We ran r2SCAN+rVV10 on a surface Co atom (bonded to 7 Si, and to Ti of the adsorbate; 0.6 Å below the adsorbate-free surface's top heavy atom) beside intact adsorbed Ti(NMe2)4 on CoSi₂(111) (bare, Si-Co-Si termination) (coverage 0.91 per nm²) and found that its shortest Co–Si bond length is 2.26 Å, its longest Co–Si bond is 2.33 Å and its r(Co_surf–Ti_ads) is 3.24 Å.